First-principles data

## OsMo₂Ta₆ in #12
r2SCAN meta-GGA results
product of resistivity and electron mean free path along the least favourable axis: 16.5 ×10⁻¹⁶ Ω m²

## AlZn₄Mg₃Sr₂ in #115
r2SCAN meta-GGA results
product of resistivity and electron mean free path along the least favourable axis: 27.6 ×10⁻¹⁶ Ω m²

## Sn₄Ag₃MgSr₂ in #115
r2SCAN meta-GGA results
product of resistivity and electron mean free path along the least favourable axis: 35.8 ×10⁻¹⁶ Ω m²

## Ga₃AuLa in #63
r2SCAN meta-GGA results
product of resistivity and electron mean free path along the least favourable axis: 18.2 ×10⁻¹⁶ Ω m²

## Pt₃RhNi₂ in #65
r2SCAN meta-GGA results
product of resistivity and electron mean free path along the least favourable axis: 8.06 ×10⁻¹⁶ Ω m²
current spin polarisation P: 13 %

## Ba3Pt3Sn in Cmcm
r2SCAN meta-GGA results
product of resistivity and electron mean free path along the least favourable axis: 90.4 ×10⁻¹⁶ Ω m²

## GaIr₂Ni₄Si in #115
r2SCAN meta-GGA results
product of resistivity and electron mean free path along the least favourable axis: 13.5 ×10⁻¹⁶ Ω m²
current spin polarisation P: 66 %

## Zn₆Gd₂Ge₃ in #189
r2SCAN meta-GGA results
product of resistivity and electron mean free path along the least favourable axis: 68.5 ×10⁻¹⁶ Ω m²

## Sr2MgGa4Ge3 in P-4m2
r2SCAN meta-GGA results
product of resistivity and electron mean free path along the least favourable axis: 23.6 ×10⁻¹⁶ Ω m²

## Ba2Ca2Mg15 in R-3m
r2SCAN meta-GGA results
product of resistivity and electron mean free path along the least favourable axis: 22.7 ×10⁻¹⁶ Ω m²

## Sn₃Fe₂Mn in #65
r2SCAN meta-GGA results
product of resistivity and electron mean free path along the least favourable axis: 15.3 ×10⁻¹⁶ Ω m²
current spin polarisation P: 50 %

## NbPN₃ in #38
r2SCAN meta-GGA results
product of resistivity and electron mean free path along the least favourable axis: 412 ×10⁻¹⁶ Ω m²